Computed values

Ir₃Si (I4/mcm)
functional: HSE12s
near-Fermi-level density of states (DOS, window half-width ≈ 0.4 eV): 0.378 states/eV per atom

Cu₃AlGa₂Te₆ (P31m)
functional: rev-vdW-DF2
calculated E_g: 0.0 eV

MgPb₇SeS₇ (Cm)
functional: GGA-PBEsol
harmonic average of the effective mass of holes over crystal directions: 0.262 m_e
alloy formation enthalpy from the C2/m parent compounds MgPb₇Se₈ and MgPb₇S₈: 2.631 meV atom⁻¹

RbK₂Cu₃As₂ (R3̄m), neutral vacant As site (Va_As), 32-atom cell
functional: GGA-PBEsol
remark: doubtful: the moment doesn't fit the electron count, so bands are partly filled on this k-mesh
total spin moment per cell: 0.778 μB
largest on-site spin moment: 0.028 μB

W₄MoSi₁₀ (Immm), neutral vacant W site (Va_W) (site 1 of 2), 30-atom cell
functional: r²SCAN
near-Fermi-level density of states (DOS, window half-width ≈ 0.4 eV): 0.145 states/eV per atom

InGa₄AlSb₆ (Pm), Ge incorporated on the Al sublattice (Ge_Al), 1 in 4
functional: r²SCAN
remark: doubtful
ΔE_sub: 1.2 eV

Hf₂MnIn (P4/mmm), (110)-oriented surface, 8.9 Å film
functional: r²SCAN
average nearest-neighbour interatomic distance: 2.730 Å
vertical distance between the film's topmost and bottommost nuclei: 7.249 Å
shortest nearest-neighbor distance: 2.515 Å

Ca₂RhPdN (P4/mmm), neutral vacant Pd site (Va_Pd), 40-atom cell
functional: optPBE-vdW
remark: doubtful: the average over energy may be far from the value at the Fermi level itself, and can even change the other way
near-Fermi-level density of states (DOS, window half-width ≈ 0.4 eV): 0.429 states/eV per atom

Ba2Al (P-62m), (10-10) surface, 7.6 Å film
functional: GGA-PBEsol
specific surface energy: 0.5 J m-2

Au₂Cu₈Ge (C2/m)
functional: GGA-PBEsol
near-Fermi-level density of states (DOS, window half-width ≈ 0.4 eV): 0.319 states/eV per atom
shear modulus (VRH average): 37.86 GPa
polycrystalline Young's modulus (Hill): 104.7 GPa
Poisson's ratio (Voigt–Reuss–Hill average): 0.383
aggregate compressional wave velocity V_P: 4.258 km s⁻¹
v_t (polycrystal): 1.857 km s⁻¹

Mg4PdZn2 (R-3m), (0001) surface, 7.2 Å film
functional: LDA
remark: doubtful
near-Fermi-level density of states (DOS, window half-width ≈ 0.2 eV): 0.387 states/eV per atom

Cu₃PSe₄ (I4̄2m), Mo incorporated on the P sublattice (Mo_P), 1 in 5
functional: r²SCAN
ΔE_sub: -0.5 eV

PdGaO₂ (R3̄m), (112̄0)-oriented surface, 5.9 Å film
functional: GGA-PBEsol
electron affinity χ: 4.8 eV

MgCr₆P₄ (P6̄m2)
functional: HISS
near-Fermi-level density of states (DOS, window half-width ≈ 0.4 eV): 0.256 states/eV per atom
spin polarization around the Fermi energy: -48.20 %
largest on-site spin moment: 2.537 μB

Ni₂Si₃ (P6₃/mmc)
functional: r2SCAN+rVV10
near-Fermi-level density of states (DOS, window half-width ≈ 0.4 eV): 0.263 states/eV per atom

Ba₂CuGa₃Ge₄ (C222)
functional: r²SCAN
unit cell dimension c: 10.18 Å

Hf₅Si₃ (P6₃/mcm), Zr incorporated on the Hf sublattice (Zr_Hf) (15-fold site), 5% Zr
functional: r²SCAN
near-Fermi-level density of states (DOS, window half-width ≈ 0.4 eV): 0.450 states/eV per atom

TiMo5IrAg (Pmm2), neutral Ag vacancy, 32-atom cell, from the pure elements
functional: GGA-PBEsol
formation energy E_f: 1.7 eV

Ca₆Zn₅Sn (Immm)
functional: LDA
cell volume per atom: 23 Å³ per atom

L12 MnNi₃ (Pm3̄m)
functional: PBEsol+DMFT
largest local d moment surviving at long times in the paramagnet: 3.439 μB
largest equal-time local magnetic moment of any d shell: 3.620 μB

MgZnO₂ (Cm), neutral vacant O site (Va_O) (site 1 of 6), 36-atom cell
functional: PBE0@PBE
calculated largest gap near E_F: 3.298 eV
calculated E_gap (HOMO-LUMO): 3.298 eV
measured: Mg0.5Zn0.5O (alloy): band gap = 4.5 eV (film, metastable solid solution)

Ge₂Bi₂S₂Te₃ (R3m), As incorporated on the Te sublattice (As_Te) (next to 3 Ge), 16.7% As
functional: HSE06
calculated E_gap (HOMO-LUMO): 0.000 eV

Mg₂Cd₂HgTe₅ (C2), neutral vacant Te site (Va_Te) (next to 1 Cd, 1 Hg and 2 Mg), 30-atom cell
functional: HSE06
average nearest-neighbor outward relaxation at the defect site: -0.176 Å
maximum atomic displacement in the host lattice: 1.854 Å

ilmenite-type ZnTiO₃, Ir incorporated on the Ti sublattice (Ir_Ti), 1 in 8
functional: r²SCAN
total spin moment per cell: 1 μB
largest on-site spin moment: 0.540 μB

TiNb₂Sn (F4̄3m)
functional: GGA-PBEsol
formation enthalpy: -0.2 eV/atom

Ca3STe2 (P-3m1), (11-20) surface, 8.6 Å film
functional: HSE06
average nearest-neighbour interatomic distance: 2.907 Å
vertical distance between the film's topmost and bottommost nuclei: 7.069 Å
shortest nearest-neighbor distance: 2.728 Å

HfZrPt₂AlBi (I4̄)
functional: PET-MAD-S 1.6 (machine-learned potential)
v_t (polycrystal): 2.025 km s⁻¹
θ_D^el: 244.0 K

Pd₃Au₃Ag₃InSn₅ (R3)
functional: r²SCAN
remark: doubtful: the cell and its end members may not have kept one structure
alloy formation enthalpy from the P3m1 parent compounds PdAuAgSn₂ and PdAuAgIn₂: -7.342 meV atom⁻¹

InSnSe3 (P-1), neutral Se vacancy (next to 2 In and 1 Sn), 30-atom cell
functional: r²SCAN
average nearest-neighbor outward relaxation at the defect site: 0.373 Å
maximum atomic displacement in the host lattice: 0.874 Å

NbWS3Se (P3m1), neutral S vacancy (site 1 of 6), 48-atom cell, from the pure elements
functional: HSE06
remark: doubtful: it includes the strain energy of another functional's geometry
formation energy E_f: 3.7 eV

Sr₂OTe (P4/nmm), P incorporated on the Te sublattice (P_Te), 1 in 8
functional: r2SCAN+rVV10
total spin moment per cell: 1 μB

Sc₆InGa (P4/mmm)
functional: GGA-PBEsol
near-Fermi-level density of states (DOS, window half-width ≈ 0.4 eV): 1.358 states/eV per atom